Computed values

| Formula | Space group | Case | Functional | Result |
|---|---|---|---|---|
| Mg1 Nd2 O6 Ti1 | No. 14 | - | rigid-ion Morse (force field) | shear modulus (Hill average) 73.02 GPa; Young's modulus (Hill average) 186.6 GPa; Poisson's ratio (Hill average) 0.277; longitudinal speed of sound in a polycrystal 6.203 km/s; transverse speed of sound in a polycrystal 3.443 km/s; elastic Debye temperature 494.5 K |
| Ba2AuO2Br | R-3m | (11-20) surface, 4.3 Å film | SCAN+rVV10 | ionization potential 3.73 eV |
| PtPdTe3Se | P3m1 | sheet, 3 layers | DFT-PBEsol | density of states within about 0.2 eV of the Fermi level 0.457 states/eV per atom |
| Hf1 O3 Sr1 | No. 46 | - | hybrid DFT (HSE06) | volume 14.9 Å³ per atom |